## HfZrCo2Zn (Imm2), +2.25% uniaxial strain along [010]
HSE12s results
computed energy band gap: 0.0 eV

## PbCd2Se3 (Imm2)
DD-RSH-CAM results
computed energy band gap: 2.6 eV